First-principles data

| Compound | Space group | System | Theory | Result |
|---|---|---|---|---|
| NiFe(11-20) | P-6m2, hexagonal | 4.9 Å thick film | DFT (PBEsol) | density of states within about 0.2 eV of the Fermi energy 1.065 states/eV per atom; near-EF spin polarization -59.67 %; largest single-site spin moment (m_max) 2.932 Bohr magnetons |
| BSb | F-43m | (110) surface, 3.7 Å film | RPBE | surface energy σ 0.8 J m-2 |